First-principles data

## cubic La₂O₃ (Ia3̄, No. 206), Pt_{La} center, at the 24d position, 6 × O at ⟨d⟩ = 2.45 Å
r2SCAN results
remark: the spin is unsure
unpaired electrons (charge -3): 0.0
local moment on the Pt atom (charge +4, in its PAW sphere): 0.93 μB
local moment on the Pt atom (charge +3, in its PAW sphere): 0.76 μB
local moment on the Pt atom (charge +2, in its PAW sphere): 0.43 μB
local moment on the Pt atom (charge 0, in its PAW sphere): 0.55 μB

## tetragonal perovskite PbTiO₃, Sr_{Ti} center
r2SCAN results
unpaired electrons (charge -1): 1
unpaired electrons (charge -2): 0.0